| Formula | Symmetry | Functional | Result |
|---|---|---|---|
| Ru8PdZn7Sb8 | Fm-3m | r2SCAN+rVV10 | theoretical density 9.20 g/cc; formation energy with respect to competing phases 24 meV/atom; atomisation energy per atom 4.08 eV atom⁻¹; density of states at the Fermi level 0.26 per eV per atom |
| Cs4SnSe4 | P-43n | r2SCAN+rVV10 | theoretical density 4.22 g/cc; formation energy with respect to competing phases -29 meV/atom; atomisation energy per atom 3.18 eV atom⁻¹ |